Simulation summary

| Compound | Symmetry | Method | Heat of formation [eV per atom] | measured |
|---|---|---|---|---|
| FeKSiO4 | P63, No. 173 | r2SCAN+U | -2.43 | - |
| strontium platinum titanium oxide Sr2PtTiO6 | I4/m, No. 87 | HSE06 | -2.42 | - |
| ZnOHF | Pmn21, No. 31 | r2SCAN+rVV10 | -1.84 | - |
| lanthanum ruthenium germanide LaRuGe | P4/nmm, No. 129 | r2SCAN+rVV10 | -0.74 | - |
| MnFeAs | Pnma | r2SCAN | -0.22 | - |
| RbFe2Cl2F5 | I4/mmm | r2SCAN+rVV10 | -2.33 | - |
| H-LaBO3 | P21/m, No. 11 | r2SCAN | -3.33 | - |
| Cu3SnS4 | I-42m | LDA | -0.39 | - |
| copper sulfide CuS2 | P21, No. 4 | PBE | -0.03 | - |
| V3SiN | Cmcm | r2SCAN | -0.90 | - |
| barium beryllium tin sulfide BaBeSn2S6 | P1, No. 1 | r2SCAN | -1.01 | - |
| potassium sodium niobium oxide KNaNb2O6 | Imm2, No. 44 | r2SCAN | -2.75 | - |
| titanium hydride TiH | Pnma, No. 62 | PBEsol | -0.41 | - |
| AgZrCl7 | C2/m | r2SCAN+rVV10 | -1.35 | - |
| BaAgAs | P63/mmc | HSE06 | -0.92 | - |
| Na6Si2O7 | R-3, No. 148 | PBEsol | -2.17 | Na6Si2O7 (phase not stated): formation enthalpy -3583 kJ/mol (298 K) |
| AlCrO4H2 | Pm, No. 6 | r2SCAN+U | -2.23 | - |
| KTaS3 | P63mc | HSEsol | -1.21 | - |
| U3O6F | P-1 | r2SCAN | -3.65 | - |
| GaCuGeS4 | I-4, No. 82 | HSEsol | -0.60 | - |
| copper indium telluride CuIn5Te8 | P-42m, No. 111 | r2SCAN+rVV10 | -0.40 | - |
| NbCs2SBr5 | I4mm, No. 107 | r2SCAN | -1.55 | - |
| potassium lithium dysprosium chloride K2LiDyCl6 | R3, No. 146 | r2SCAN+rVV10 | -2.42 | - |
| sodium barium oxide Na4BaO3 | Imm2, No. 44 | HSE06 | -1.46 | - |